Simulation summary

According to DFT (r2SCAN), the (100) surface plane of tetragonal ordered AlP0.4As0.6 [I-4m2, tetragonal] (4.0 Å thick film) has an EA of 3.58 eV.
At the rev-vdW-DF2 level, a two-dimensional crystal of tetragonal WS3 [P4/ncc, tetragonal] (2-layer slab) shows an EA of 4.94 eV.
According to DFT (LDA), a sheet of Mo3S4Se2 [Cm] (1 layer) (remark: doubtful) has an EA of 4.35 eV.
According to PW91, the (100) surface plane of γ-TaNO (12.4 Å thick film) has an EA of 4.69 eV.
At the DFT-PBE level, the (110) surface of AgO4I [I-42m] (11.1 Å film) shows an EA of 6.49 eV.
According to DFT-PBEsol, the (110) surface of SnSeS [Imma] (5.3 Å film) has an EA of 4.71 eV.
According to DFT (LDA), the (11-20) surface plane of rhombohedral LiNbS3 [R3c, rhombohedral] (12.6 Å thick film) has an EA of 5.33 eV.
At the DFT-PBEsol level, the (100) surface of Sr2HfTiO6 [I4/m] (8.4 Å film) shows an EA of 3.19 eV.